Simulation summary

Y$_{8}$C$_{2}$Se$_{3}$S [C2/m] | OFR2 (remark: doubtful: it includes the strain energy of another functional's geometry) | energy of mixing from Y4CS2 and Y4CSe2 in the Cmmm structure: 3.181 meV/atom